DFT results

| compound | symmetry | system | method | remark | core-level O 1s binding-energy shift (relative to the same site in the perfect crystal) [eV] | core-level O 1s binding-energy shift (relative to the mean over O's sites in the perfect crystal) [eV] | initial-state part of the O 1s shift (relative to the same site in the perfect crystal) [eV] | final-state (screening) part of the O 1s shift (relative to the same site in the perfect crystal) [eV] |
|---|---|---|---|---|---|---|---|---|
| HfZrO4 (HZO) | #7 | W_{Hf}–La_{Zr} pair, polar orthorhombic phase, Hf and Zr in alternate (001) planes, charge +1, atom: O with 1 W at 1.88 Å, 1 Zr at 2.19 Å and 1 La at 2.28 Å, 1.9 Å from the defect | r2SCAN ΔSCF | such values missed their lab check | 0.65 | 0.43 | 0.81 | -0.16 |